First-principles data

Task: estimate the GGA-PBEsol result for HfTa3C4 (hafnium tantalum carbide) (Pm-3m).
Answer: calculated band gap 0.00 eV

Task: estimate the rVV10 result for As4O5 (P2_1/m).
Answer: volume 17.4 Å³ per atom

Task: estimate the GGA-PBEsol result for intermetallic Mg2LaZnHg (Cmcm).
Answer: formation energy -0.32 eV per atom

Q: What does r²SCAN give for Al2As3B (P3m1) (ε_[0001] = +1%, uniaxial)?
A: The energy relative to the unstrained cell is 1.150 meV/atom and the uniaxial stress, positive in tension is 1.844 GPa.

Task: estimate the r²SCAN result for CaSc2Ni3 (P4/mmm).
Answer: density 5.012 g/cm³, mean distance to the nearest neighbour 2.718 Å, lattice constant a 3.208 Å, lattice constant c 9.851 Å and mean distance from the Ni site to its first shell of neighbours 2.938 Å

Q: What does GGA-PBEsol give for Ba2Br3ClH2 (Pm)?
A: The volume is 26.7 Å³ per atom.

Q: What does GGA-PBEsol give for Au3F5HLi3 (Cm)?
A: The volume is 11.8 Å³ per atom.

Q: What does GGA-PBEsol give for zinc-blende SeZn (strained +3.38% in shear between [110] and [001])?
A: The lowest optical phonon at the zone centre (negative if imaginary) is 206.5 cm⁻¹, the mean lattice thermal conductivity at 300 K is 18.96 W/(m K) and the mean lattice thermal conductivity at 300 K with a single isotope of each element is 19.94 W/(m K).
As measured, unstrained SeZn (F-43m) has a thermal conductivity of 18 W/(m K) (300 K, CVD material).

Task: estimate the GGA-PBEsol result for Cu2ScAlSe4 (I-42m) (+1.5% biaxial strain in the (001) plane) (remark: doubtful).
Answer: mean electronic relative permittivity 8.815 and long-wavelength refractive index (mean over directions) 2.969

Task: estimate the r²SCAN result for BaAu2O4 (I41/a) (+2.4% uniaxial strain along [001], other dimensions held).
Answer: energy relative to the unstrained cell 6.402 meV/atom and uniaxial stress, positive in tension 5.420 GPa

Task: estimate the AM05 result for BeCu2 (I4/mmm).
Answer: density of states within about 0.2 eV of the Fermi level 0.259 states/eV per atom, Drude plasma energy (mean over directions) 8.564 eV, Drude plasma energy (in the basal plane) 8.934 eV, Drude plasma energy (along c) 7.772 eV, resistivity times mean free path, ρλ (mean over directions) 7.158 10⁻¹⁶ Ω m² and resistivity times mean free path, ρλ (in the basal plane) 6.565 10⁻¹⁶ Ω m²

Task: estimate the r²SCAN result for cubic Laves phase Co2Ti.
Answer: lattice constant a 6.578 Å, density 7.735 g/cm³, mean distance to the nearest neighbour 2.460 Å, shortest distance from Ti to its first shell of neighbours 2.727 Å and longest distance from Ti to its first shell of neighbours 2.848 Å
Experimentally, it has a = 6.692 Å (MgCu2 type (C15)).